Task: estimate the PBEsol on HSE06 geometries result for the point defect Re_Zn in B4 ZnO (charge +3, spin 1, about C3v symmetry, nucleus: O with 4 Zn at 1.93 to 1.99 Å, 3.99 Å from the atom with the most spin, mean of 6 alike).
Answer: isotropic ¹⁷O hyperfine constant A_iso -2.46 MHz, ¹⁷O anisotropic hfi parameter (A∥ − a)/2 -0.40 MHz, oxygen-17 quadrupole coupling constant (QCC) -0.36 MHz and N↑ − N↓ in the atom's Voronoi cell 0.005 electrons

Q: What does r2SCAN give for tetragonal (P42/nmc) ZrO2 with Se on 3.12% of the anion sites (stress-free, Zr32O62Se2 cell) (remark: the same calculation in r2SCAN+rVV10 missed its lab check; the tetragonal cell is distorted, and is tetragonal only on average)?
A: The ΔE relative to the polar Pca2_1 phase is 18.4 meV per formula unit.

Q: What does r2SCAN+rVV10 give for the etch step (*Ge)GeH2Cl + HCl(g) → *GeH + GeH2Cl2(g) (HCl breaking the last Ge-Ge back bond) on slab of Ge(111) whose top-layer atoms are each capped with one H (1.25 nm² surface cell)?
A: The Ge-Cl distance at the transition state (a bond that the reaction forms) is 3.06 Å, the Ge-H distance at the transition state (a bond that the reaction forms) is 1.79 Å, the scissile Cl–H bond length in the transition structure is 2.03 angstrom, the TS bond distance of the Ge–Ge bond cleaved in the reaction is 3.01 angstrom and the lower bound on the magnitude of the TS imaginary frequency is 288 cm⁻¹.

Q: What does ωB97X-D3(BJ) give for the reactant complex of the gas-phase abstraction Pt(acac)2 + O → Pt(CH3C(O)CHC(CH2)O)(acac) + OH (triplet; acac: acetylacetonate)?
A: The carbon–hydrogen distance for the bond that the reaction cleaves is 1.10 angstrom, the Mayer bond order for the carbon–hydrogen bond that undergoes cleavage in the reaction is 0.95, the O-H internuclear distance for the bond formed in going from reactants to products is 3.07 angstrom and the Mayer bond order for the oxygen–hydrogen bond established in the course of the reaction is 0.00.

Q: What does r2SCAN molecular dynamics give for a recoil event initiated on the gallium sublattice of GaSb (F-43m) (144-atom simulation box at 0 K, individual trajectory at recoil energy 7.57 eV, 4 bonded Sb neighbours, impulse along [-1 1 0.2] at 43° to the direction towards one of them, Ga atom 4.3 Å forward along the recoil axis and 0.6 Å off it)?
A: The PKA displacement at t = 57.77 fs is 2.03 angstrom, the PKA displacement at t = 86.39 fs is 2.75 angstrom, the PKA displacement at t = 132.92 fs is 3.56 angstrom, the PKA displacement at t = 192.92 fs is 4.01 angstrom, the PKA displacement at t = 290.42 fs is 4.53 angstrom and the PKA displacement at t = 440.42 fs is 5.44 angstrom.

Q: What does r2SCAN molecular dynamics give for one impact of a neutral 25 eV Cl atom on fluorine-terminated silicon (100) in the 2×1 reconstruction (one F at each end of every dimer) (straight down the normal, aimed 1.31 Å off the Si atom sitting 2.5 Å below the top and 0.63 Å off the Si atom sitting 3.9 Å below the top, slab at 0 K, depth measured downward from the host's highest atom, negative above) (remark: one trajectory, not a mean)?
A: The instantaneous slab kinetic energy (t = 33.2 fs) is 0.56 eV, the instantaneous slab kinetic energy (t = 38.6 fs) is 0.56 eV, the instantaneous slab kinetic energy (t = 62.6 fs) is 8.13 eV, the instantaneous slab kinetic energy (t = 125.6 fs) is 6.18 eV, the instantaneous slab kinetic energy (t = 237.1 fs) is 6.48 eV and the instantaneous slab kinetic energy (t = 343.9 fs) is 5.23 eV.

Q: What does PBE0-D3(BJ)//ωB97X-D3(BJ) give for the reactant complex of the gas-phase reaction HfCp2Cl2 + Si(OSiH3)3 → HfCp2Cl + SiCl(OSiH3)3 (doublet; second reactant: a molecular model of an E′ centre, which is a threefold Si with an unpaired electron; surface modeled: silica) (remark: not checked against measurements; strong spin-orbit coupling is left out)?
A: The ΔH(298 K) relative to separated reactants is -39.4 kJ mol⁻¹.

Task: estimate the r2SCAN result for a Ga atom (bonded to 4 O; 3.43 Å from the defect) at an O vacancy (charge +2; the missing O was bonded to 2 Ga and 2 Zn; nearest metals Ga at 2.2 Å, Ga at 2.4 Å, Zn at 2.5 Å, Zn at 2.8 Å and Ga at 3.4 Å) in amorphous Ga-Zn-O with Ga:Zn = 5:1 (remark: not checked against measurements; a learned potential made the glass; without the cell's charged background, about 0.2 eV higher per unit of positive charge; with the core hole its sign may differ).
Answer: initial-state chemical shift of the Ga 1s binding energy from its mean in the defect-free film 0.69 eV and initial-state Ga 1s core-level binding energy shift relative to the same atom in the defect-free structure 0.58 eV

Q: What does PBEsol give for the band of the antisymmetric C-H stretch of CH3 bonded to N (the higher in wavenumber of 2 such; 6 modes per cell) at the reacting site after the step La-O-H* + Hf(NMe2)4 → La-O-Hf(NMe2)3* + HNMe2 (earlier: LaCp3 binds at O-H and loses Cp as CpH, then H2O replaces the grafted group's Cp with OH, releasing CpH (twice)) on SiO2(101) (α-cristobalite, 4.9 single silanols/nm²) (cell area 1.6 nm²) (remark: such values missed their lab check in r2SCAN+rVV10; another conformer than in r2SCAN+rVV10; other bonds also changed, which the equation doesn't show; the product may have lower forms)?
A: The intensity-weighted band center in the harmonic approximation is 2981 cm⁻¹.

Task: estimate the r2SCAN on HSE06 geometries result for the B_Al–Be_Al complex in wurtzite AlN (charge 0, spin 1/2, about C1 symmetry, nucleus: N with 1 B at 1.67 Å and 3 Al at 1.93 to 1.94 Å, 2.5 Å from the atom with the most spin).
Answer: ¹⁴N nuclear quadrupole coupling constant 1.62 MHz and N↑ − N↓ in the atom's Voronoi cell 0.094 electrons

Task: estimate the PBEsol on r2SCAN geometries result for Mg impurity in MoN (Pnma) (chemical-potential range limited by precipitation of the pure elements or by vacancies forming spontaneously, without other compounds as competing phases) (remark: the same calculation in r2SCAN missed its lab check; the perfect host can distort, which makes this less sure; this route is in doubt).
Answer: Mo-rich equilibrium activation enthalpy of diffusion via V_Mo, with its most stable site as the zero of energy 4.01 eV and equilibrium E_a for Mo-vacancy-assisted diffusion from the ground-state site, N-rich 2.94 eV

Q: What does HISS give for the point defect N_O in HfO2 (Pca21) (O sublattice position coordinated by 3 Hf atoms, mean separation 2.10 Å, total spin magnetization 0 μB (charge state +3), 1 μB (charge state +2)) (remark: it has rearranged away from the named sites; a lower electronic state was found; one vibration describes it poorly; such values missed their lab check)?
A: The S (q = +3, from the q = +2 geometry) is 35, the effective vibrational energy ħΩ of the charge +3 state along the +3/+2 configuration coordinate is 78 meV, the S (q = +2, from the q = +3 geometry) is 110 and the effective vibrational energy ħΩ of the charge +2 state along the +3/+2 configuration coordinate is 36 meV.